When PdPtBe2 [P4/mmm] is calculated with r2SCAN, the calculated energy band gap is 0.00 eV.
When Sr6CoAl2Ta3O18 [Immm] is calculated with the Bethe-Salpeter equation (on r²SCAN's bands), the lowest singlet exciton binding energy from the Bethe–Salpeter equation is 1.844 eV and the E(S$_{1}$) − E(T$_{1}$) is 702.9 meV.
We ran r2SCAN on Na3Li3ZnO4 [P63mc] and found that its density is 3.09 g/cm3, its E$_{compound}$ − E$_{competing}$ phases is 94 meV/atom and its atomisation energy per atom is 3.50 eV per atom.
When Mg$_{4}$CuAg$_{3}$Sb$_{4}$ [No. 9] is calculated with HSE06, the calculated energy band gap is 0.22 eV.
When HfTi$_{2}$B$_{6}$ [No. 166] (element: Hf) is calculated with r²SCAN+rVV10, harmonic, the one-dimensional root-mean-square displacement of hafnium at 298 K from r2SCAN is 0.04 Å.
We ran r2SCAN on Ru$_{4}$OsGa$_{5}$Al$_{5}$ [No. 79] and found that its atomic volume is 13.8 Å³/atom.
We ran r2SCAN on PtSc$_{6}$N$_{4}$ [No. 139] and found that its room-temperature resistivity is 27.3 micro-ohm cm.
We ran r2SCAN on a NdLuSc$_{2}$O$_{6}$(12-1) slab [No. 11] and found that its γ$_{surf}$ is 1.42 J/m^2.